First-principles data

Calculations on Zn$_2$MnSbO$_6$ (space group P1, #1) with r²SCAN+U yield an electric field gradient V$_{zz}$ at Mn of -2.56 ×10²¹ V/m², a η of the EFG at Mn of 0.26, a magnitude of the Mn quadrupole coupling constant of 20.4 MHz, a highest Mn NQR frequency of 6.04 MHz, an electric field gradient V$_{zz}$ at Sb of -8.86 ×10²¹ V/m² and a η of the EFG at Sb of 0.11. With r²SCAN+rVV10, we obtain for Co(BrO$_4$)$_2$·6H$_2$O (space group P$\bar{3}$m1, #164) an electric field gradient V$_{zz}$ at Co of 10.8 ×10²¹ V/m², a η of the EFG at Co of 0.00, a magnitude of the Co quadrupole coupling constant of 110 MHz, a highest Co NQR frequency of 23.6 MHz, an electric field gradient V$_{zz}$ at H of 3.92 ×10²¹ V/m² and a η of the EFG at H of 0.12. Calculations on Han purple (BaCuSi$_2$O$_6$) (space group I4/mmm, #139) with r²SCAN yield an electric field gradient V$_{zz}$ at Ba of 6.16 ×10²¹ V/m², a η of the EFG at Ba of 0.00, a magnitude of the Ba quadrupole coupling constant of 35.2 MHz, a highest Ba NQR frequency of 17.6 MHz, an electric field gradient V$_{zz}$ at Cu of -2.73 ×10²¹ V/m² and a η of the EFG at Cu of 0.00. With r²SCAN+U, we obtain for ZnNi$_3$O$_7$ (space group R$\bar{3}$, #148) an electric field gradient V$_{zz}$ at Zn of -1.15 ×10²¹ V/m², a η of the EFG at Zn of 0.00, a magnitude of the Zn quadrupole coupling constant of 3.39 MHz, a highest Zn NQR frequency of 1.02 MHz, an electric field gradient V$_{zz}$ at Ni of -1.38 ×10²¹ V/m² and a η of the EFG at Ni of 0.53. With r²SCAN+U, we obtain for Cu$_2$AlF$_6$ (space group Pnnm, #58) an electric field gradient V$_{zz}$ at Cu of -11.5 ×10²¹ V/m², a η of the EFG at Cu of 0.04, a magnitude of the Cu quadrupole coupling constant of 61.1 MHz, a highest Cu NQR frequency of 30.6 MHz, an electric field gradient V$_{zz}$ at Al of 0.46 ×10²¹ V/m² and a η of the EFG at Al of 0.12. Calculations on Gd2ThP3 (space group Immm) with r²SCAN yield an electric field gradient V$_{zz}$ at Gd of -0.62 ×10²¹ V/m², a η of the EFG at Gd of 0.94, a magnitude of the Gd quadrupole coupling constant of 19.1 MHz, a highest Gd NQR frequency of 10.9 MHz, an electric field gradient V$_{zz}$ at Th of 2.33 ×10²¹ V/m² and a η of the EFG at Th of 0.51. Calculations on Mg$_2$Pd$_3$P$_2$ (space group C2/m, #12) with r²SCAN yield an electric field gradient V$_{zz}$ at Mg of 0.82 ×10²¹ V/m², a η of the EFG at Mg of 0.08, a magnitude of the Mg quadrupole coupling constant of 3.94 MHz, a highest Mg NQR frequency of 1.18 MHz, an electric field gradient V$_{zz}$ at P of 2.46 ×10²¹ V/m² and a η of the EFG at P of 0.43. Calculations on LiAu$_3$Sn$_4$ (space group P6$_3$mc, #186) with r²SCAN yield an electric field gradient V$_{zz}$ at Li of -0.02 ×10²¹ V/m². With r²SCAN+U, we obtain for Sr$_3$Cu$_2$RuO$_9$ (space group P$\bar{3}$m1, #164) an electric field gradient V$_{zz}$ at Cu of -1.08 ×10²¹ V/m², a η of the EFG at Cu of 0.00, a magnitude of the Cu quadrupole coupling constant of 5.77 MHz, a highest Cu NQR frequency of 2.88 MHz, an electric field gradient V$_{zz}$ at Ru of 0.84 ×10²¹ V/m² and a η of the EFG at Ru of 0.00. With r²SCAN+U, we obtain for RbGaUBr$_6$ (space group P$\bar{3}$1c, #163) an electric field gradient V$_{zz}$ at Rb of 0.22 ×10²¹ V/m², a η of the EFG at Rb of 0.00, a magnitude of the Rb quadrupole coupling constant of 0.718 MHz, a highest Rb NQR frequency of 0.359 MHz, an electric field gradient V$_{zz}$ at Ga of 0.42 ×10²¹ V/m² and a η of the EFG at Ga of 0.00. With r²SCAN, we obtain for V$_2$Ni$_5$Pt$_2$ (space group P$\bar{1}$, #2) an electric field gradient V$_{zz}$ at V of 1.40 ×10²¹ V/m², a η of the EFG at V of 0.77, a magnitude of the V quadrupole coupling constant of 1.76 MHz and a highest V NQR frequency of 0.353 MHz. Calculations on HfZr3Co8 (space group R3m) with r²SCAN yield an electric field gradient V$_{zz}$ at Hf of 0.13 ×10²¹ V/m², a η of the EFG at Hf of 0.00, a magnitude of the Hf quadrupole coupling constant of 10.5 MHz and a highest Hf NQR frequency of 2.25 MHz. With r²SCAN+rVV10, we obtain for BaCa$_2$Se$_3$ (space group P$\bar{3}$m1, #164) an electric field gradient V$_{zz}$ at Ba of -5.75 ×10²¹ V/m², a η of the EFG at Ba of 0.00, a magnitude of the Ba quadrupole coupling constant of 32.8 MHz, a highest Ba NQR frequency of 16.4 MHz, an electric field gradient V$_{zz}$ at Ca of 0.41 ×10²¹ V/m² and a η of the EFG at Ca of 0.00. With r²SCAN+U, we obtain for Cs$_2$Cu$_3$MnF$_{12}$ (space group R$\bar{3}$m, #166) an electric field gradient V$_{zz}$ at Cs of -0.28 ×10²¹ V/m², a η of the EFG at Cs of 0.06, a magnitude of the Cs quadrupole coupling constant of 0.024 MHz, a highest Cs NQR frequency of 0.005 MHz, an electric field gradient V$_{zz}$ at Cu of -21.9 ×10²¹ V/m² and a η of the EFG at Cu of 0.05. With r²SCAN+U, we obtain for VP$_2$O$_6$ (space group C2/c, #15) an electric field gradient V$_{zz}$ at V of 1.03 ×10²¹ V/m², a η of the EFG at V of 0.29, a magnitude of the V quadrupole coupling constant of 1.30 MHz, a highest V NQR frequency of 0.276 MHz, an electric field gradient V$_{zz}$ at P of -7.54 ×10²¹ V/m² and a η of the EFG at P of 0.28. With r²SCAN+U, we obtain for CaFeO$_2$I (space group C2/m, #12) an electric field gradient V$_{zz}$ at Ca of -3.08 ×10²¹ V/m², a η of the EFG at Ca of 0.21, a magnitude of the Ca quadrupole coupling constant of 3.04 MHz, a highest Ca NQR frequency of 0.649 MHz, an electric field gradient V$_{zz}$ at Fe of -6.26 ×10²¹ V/m² and a η of the EFG at Fe of 0.57.